1. Cu4As(110) surface (space group I4/m), slab thickness = 12.3 Å: HSEsol N(E) within ~0.2 eV of E_F 0.186 states/eV per atom
2. Pt6ScMg8(10-11) surface (space group R-3), slab thickness = 12.3 Å: DFT-r2SCAN N(E) within ~0.2 eV of E_F 0.382 states/eV per atom
3. InZnAuBa(11-20) surface (space group R3m), slab thickness = 11.4 Å: DFT-r2SCAN (remark: doubtful) N(E) within ~0.2 eV of E_F 0.472 states/eV per atom
4. CaScPt2Ga2 (space group P-3m1), (11-20) surface, 8.7 Å film: optB88-vdW N(E) within ~0.2 eV of E_F 0.708 states/eV per atom
5. GeP (space group R-3m), sheet, 3 layers: rVV10 N(E) within ~0.2 eV of E_F 0.066 states/eV per atom
6. Cu4Ag3(100) surface (space group I4/mmm), slab thickness = 7.1 Å: DFT (LDA) N(E) within ~0.2 eV of E_F 0.332 states/eV per atom
7. Al4Ga2La (space group Cmmm): r2SCAN+SOC N(E) within ~0.2 eV of E_F 0.502 states/eV per atom
8. NbW2Mo4 (space group Fmmm), (110) surface, 5.1 Å film: r2SCAN+SOC N(E) within ~0.2 eV of E_F 0.950 states/eV per atom
9. body-centered tetragonal tin(101) surface (space group I4/mmm), slab thickness = 12.8 Å: WC N(E) within ~0.2 eV of E_F 0.616 states/eV per atom
10. Ni2CoTe2(010) surface (space group Ibam), slab thickness = 20.7 Å: DFT-HSE06 N(E) within ~0.2 eV of E_F 0.347 states/eV per atom
11. Zr6C5O(010) surface (space group C2/m), slab thickness = 14.8 Å: TM N(E) within ~0.2 eV of E_F 0.372 states/eV per atom
12. Ti6RuFe, (100) film, about 11 Å thick ({110} on the underlying tetragonal axes), with Co for the outermost Fe: HISS N(E) within ~0.2 eV of E_F 0.656 states/eV per atom
13. dichromium carbide(11-20) surface (space group R-3m), slab thickness = 5.5 Å: DFT-PBEsol N(E) within ~0.2 eV of E_F 1.182 states/eV per atom
14. Sn4AgPd(101) surface (space group P4/mmm), slab thickness = 3.8 Å: HISS (remark: doubtful) N(E) within ~0.2 eV of E_F 0.379 states/eV per atom
15. ZrCrAlC (space group P-6m2), (11-20) surface, 7.7 Å film: DFT-r2SCAN N(E) within ~0.2 eV of E_F 0.509 states/eV per atom, near-E_F spin polarization 8.92 %, maximum site-projected spin moment 2.561 μB
16. Al3Co (space group P63/mmc): r2SCAN+rVV10 N(E) within ~0.2 eV of E_F 0.175 states/eV per atom
17. NiIr4W5(110) surface (space group P4/mmm), slab thickness = 5.8 Å: DFT-PBEsol N(E) within ~0.2 eV of E_F 0.934 states/eV per atom
18. TaHfSSe3 (space group Pm): rev-vdW-DF2 N(E) within ~0.2 eV of E_F 0.354 states/eV per atom
19. BiAgMg(001) surface (space group P4/nmm), slab thickness = 13.7 Å: EV93 N(E) within ~0.2 eV of E_F 0.223 states/eV per atom
20. PtAu (space group Cmmm), (100) surface, 6.9 Å film: WC N(E) within ~0.2 eV of E_F 0.881 states/eV per atom
21. PdRuO4, film with its surfaces parallel to the (010) planes, thickness ≈ 10 Å, indexed as {110} in the underlying tetragonal cell, S substituted for the outermost O: rMS-RPBEl N(E) within ~0.2 eV of E_F 0.802 states/eV per atom
22. Ca5Zn4Ge, (110) film, about 10 Å thick (on the ordered crystal's own axes), with Sr for the outermost Ca: mBEEF N(E) within ~0.2 eV of E_F 0.765 states/eV per atom
23. NiV2TiSi2 (space group R-3m): DFT-r2SCAN N(E) within ~0.2 eV of E_F 0.796 states/eV per atom
24. AgVZr (space group P4/nmm): DFT-HSE06 N(E) within ~0.2 eV of E_F 0.654 states/eV per atom